When SnGe₂O₆ (C2, monoclinic) (P1 ordering, 33% unlike pairs) is calculated with r2SCAN, the configurational energy relative to the ordered C2 structure containing 67% unlike pairs is 8.816 meV per atom.